r2SCAN+rVV10 run on chalcopyrite CaGeN₂(100) covered by cubic ScAl₃(100) finished: shortest interatomic distance across the interface = 1.83 angstrom, interface dipole potential step ΔV = 0.34 eV